| Compound | System | Method | Remark | Result |
|---|---|---|---|---|
| CH3CH2CH3 adsorbed on Rh(211) | - | rev-vdW-DF2 | - | r(C–C) within the adsorbate 1.53 Å |
| CH₃CH₂CH₃/γ-TiAl(110) (Al-terminated) | - | rev-vdW-DF2 | - | r(C–C) within the adsorbate 1.53 Å |
| Al(Me-amd)(CH₃)* on mixed Al/Rh-terminated RhAl(110) | Me-amd: N,N'-dimethylacetamidinate | rev-vdW-DF2 | - | r(C–C) within the adsorbate 1.49 Å |
| cyclo[CH₂CH₂CH₂CH₂CH₂CH₂] adsorbate on the Si-terminated (112) facet of tetragonal MoSi₂ | - | rev-vdW-DF2 | - | r(C–C) within the adsorbate 1.53 Å |
| cyclo-CH₂CH₂CH₂CH₂CH₂CH₂ adsorption structure on Cu(111) | - | rev-vdW-DF2 | - | r(C–C) within the adsorbate 1.53 Å |
| Al(Me-amd)(CH3)2 adsorbed on Ru(10-15) | Me-amd: N,N'-dimethylacetamidinate | rev-vdW-DF2 | some starts fell apart, so it may be short-lived | r(C–C) within the adsorbate 1.51 Å |
| Mo((CH3)3CN)2(CH3NCH2)(N(CH3)2) adsorbed on Mo(321) | - | rev-vdW-DF2 | some starts fell apart, so it may be short-lived | r(C–C) within the adsorbate 1.54 Å; adsorbate C–H bond length 1.14 Å |
| WO(C₂H₄)F₃ on the (110) surface of tungsten | - | rev-vdW-DF2 | - | r(C–C) within the adsorbate 1.52 Å; adsorbate C–H bond length 1.15 Å; d_max(W-F) within the adsorbate 2.18 Å; adsorbate W–O bond length 1.84 Å |
| cyclo[CH₂CH₂CH₂CH₂CH₂CH₂] adsorbate on the Si-terminated (110) surface of Mo₃Si | - | rev-vdW-DF2 | - | r(C–C) within the adsorbate 1.53 Å |